Calculations on TiIrPd2Si4 in Pm with PBEsol yield a shortest Ti–neighbor distance in the first coordination shell of 2.502 Å and a distance from titanium to the furthest atom in its first coordination sphere of 2.502 Å.